* Y8C2Se3S (space group C2/m): OFR2 (remark: doubtful: it includes the strain energy of another functional's geometry) mixing energy relative to Y₄CS₂ and Y₄CSe₂ in the Cmmm structure 3.181 meV atom⁻¹